Computed values

According to HSE06, Mn2Hf3S8 [C2/m] has an E$_{f}$ of -1.5 eV per atom. At the SevenNet-l3i5 (machine-learned potential) level, TiIr [Cmcm] shows an E$_{f}$ of -0.9 eV per atom. According to TM, rhombohedral MgTi$_{2}$C [R$\bar{3}$m, #166] (remark: doubtful: it includes the strain energy of another functional's geometry) has an E$_{f}$ of -0.5 eV per atom. At the WC level, Pd2Sn [Pnma] (remark: doubtful: it includes the strain energy of another functional's geometry) shows an E$_{f}$ of -0.5 eV per atom. At the PBEsol level, trigonal InAl$_{2}$PSb$_{2}$ [P3m1, #156] shows an E$_{f}$ of -0.1 eV per atom. According to MACE-MPA-0 (machine-learned potential), TiRu4Si3 [Pmmm] has an E$_{f}$ of -0.7 eV per atom. At the r2SCAN level, hexagonal Cs$_{3}$As [P6$_{3}$cm, #185] shows an E$_{f}$ of -0.4 eV per atom. At the r2SCAN level, monoclinic CsUO$_{3}$Br [P2$_{1}$/m, #11] shows an E$_{f}$ of -2.9 eV per atom. At the SevenNet-0 (machine-learned potential) level, Ta3Mo4Cr [P4/mmm] shows an E$_{f}$ of -0.2 eV per atom. According to PET-MAD-S 1.6 (machine-learned potential), In4SSeTe4 [Cm] (remark: doubtful: it includes the strain energy of another functional's geometry) has an E$_{f}$ of -0.5 eV per atom. According to r2SCAN, orthorhombic Pt$_{5}$Sn [Cmmm, #65] has an E$_{f}$ of -0.2 eV per atom. At the PBEsol level, monoclinic Ni$_{3}$Cu$_{4}$ [C2/m, #12] shows an E$_{f}$ of 0.0 eV per atom. At the PET-OMAD-S (machine-learned potential) level, Cd4SeS3 [Amm2] shows an E$_{f}$ of -0.6 eV per atom. At the PET-OMAD-S (machine-learned potential) level, orthorhombic Hf$_{3}$CP [Cmcm, #63] shows an E$_{f}$ of -1.1 eV per atom. At the LDA level, cubic K$_{2}$MnCl$_{6}$ [Fm$\bar{3}$m, #225] (remark: doubtful: it includes the strain energy of another functional's geometry) shows an E$_{f}$ of -1.6 eV per atom. According to optB88-vdW, Pt5Zn [P4/mmm] (remark: doubtful: it includes the strain energy of another functional's geometry) has an E$_{f}$ of -0.2 eV per atom.